Computed values

Within B3LYP-D4/C-PCM, the second transition state in the aqueous cleavage of the Si-O bond of Si(CH3)(OH)2-OSi(OH)3 (a cluster model of a low-k organosilicate) by water (3 further explicit waters, in pure water, associative path; at this point: Si-O breaks and H transfer) is found to have an interatomic distance r(Si-O) for the bond to the departing group of 2.026 Å and a magnitude of the imaginary vibrational frequency of 424 cm⁻¹. A neutral C monovacancy in VC (vanadium carbide) in #225 (removed C referred to the pure element) was studied in r2SCAN meta-GGA (remark: not checked against measurements; run without spin, though r2SCAN would give the crystal moments), where its formation energy equals -0.6 eV. Within rev-vdW-DF2, the clean GaAs(110) surface with an adsorbed Ni_2 cluster (lowest form found, including any reaction with the surface) (remark: the same calculation in r2SCAN+rVV10 missed its lab check; an atom lies within the surface; it reacts with the surface, and a lower structure may well be missing) is found to have a per-atom dissociation energy of the supported cluster into isolated adatoms of 0.02 eV and a formation energy per atom with respect to bulk metal of 0.95 eV. the loss of one F atom from adsorbed SiF2 to the Mo(110) surface, leaving SiF* and F*, at a silicon precoverage of 14.3 atoms per nm² (1.12 nm² cell) was studied in optB88-vdW//rev-vdW-DF2 (remark: not checked against measurements), where its ΔrE for separately adsorbed species equals 0.12 eV. Within ωB97M-V//ωB97X-D3(BJ), the gas-phase O-loss channel [ZrOI2]⁺ → [ZrI2]⁺ + O (remark: not checked against measurements) is found to have an energy of dissociation at 0 K of 5.42 eV. Within r2SCAN on r2SCAN+rVV10 geometries, a Br atom (bonded to Si of the surface) of reacted TiBr4 (split into Br3Ti (on Si) and Br (on Si)) on adsorbate-free Si(100) with buckled Si-Si dimers in a p(2×2) arrangement (coverage 0.85 per nm²) (remark: other products may be lower) is found to have a Bader atomic charge q(Br) in the electronic ground state of -0.69 e, a Bader charge of Br with the core hole (hole charge included) of 0.02 e and a Bader electrons gained by the adsorbate upon core-hole creation (overestimates the charge transfer) of 0.18. Within PBE0-D3(BJ), the gas-phase reaction SiCl3(Me-amd) → SiCl3 + Me-amd (Me-amd: N,N'-dimethylacetamidinato) is found to have a r_min(Si–N), leaving ligand, reactant of 1.795 Å, a r_max(Si–N), leaving ligand, reactant of 1.955 Å, an overall Wiberg-Mayer bond order between the leaving ligand and the rest of the complex of 1.09, a Q_Bader(L), L = leaving ligand, reactant geometry of -0.72 e and an unrelaxed electronic dissociation energy of 510 kJ mol⁻¹. The etch step *Pt + *Cl → PtCl(g) (the Pt is an adatom, and takes Cl from the terrace) on Pt(111) with 0.9 Cl per nm² on its terrace (1.07 nm² cell) was studied in transition-state theory on r2SCAN+rVV10 (remark: not checked against measurements; its electronic state is in doubt; the products lie above the transition state; the saddle may be that of another motion), where its log10 of the first-order rate constant k (s⁻¹) for crossing the barrier at 25 °C equals 9.3, its log10 of the first-order rate constant k (s⁻¹) for crossing the barrier at 250 °C equals 10.9 and its log10 of the first-order rate constant k (s⁻¹) for crossing the barrier at 600 °C equals 11.7. Within r2SCAN+rVV10, polar orthorhombic (Pca21) ZrO2 with La on 6.25% of the cation sites, Ga on 6.25% of the cation sites and compensating vacancies on 3.12% of the O sites (stress-free, one quasi-random Zr28La2Ga2O62 cell) (remark: the polar phase is strongly distorted) is found to have a Z*(La), mean of 4.24 e, a Z*(Zr), mean of 5.31 e, a Z*(Ga), mean of 3.47 e and a Z*(O), mean of -2.65 e. Within r2SCAN meta-GGA, a Zn atom (bonded to 4 O at 1.91 to 2.11 Å) in amorphous phase of InGaZnO4 (270 K/ps quench) (defect-free, quenched sample 4) (remark: such values missed their lab check; a learned potential made the glass) is found to have a ⁶⁷Zn quadrupole coupling constant (C_Q) of -25.5 MHz and an asymmetry ηQ of the quadrupole coupling tensor of 0.73. the gas-phase dissociation GeF4(SMe2)⁺ (in loosely held pieces) → GeF3(SMe2) + F⁺ was studied in ωB97M-V//ωB97X-D3(BJ) (remark: not checked against measurements), where its energy of dissociation at 0 K equals 13.58 eV. An O atom (neighbours Zn at 1.86 Å (which has 4 O), Zn at 1.90 Å (5 O), Zn at 1.92 Å (4 O)) in amorphous oxide with a metal composition of In:Ga:Zn = 1:3:6 (defect-free, quenched sample 1) was studied in r2SCAN ΔSCF (remark: not checked against measurements; a learned potential made the glass), where its XPS chemical shift ΔEb of the O 1s level relative to its mean in the defect-free film equals -0.91 eV.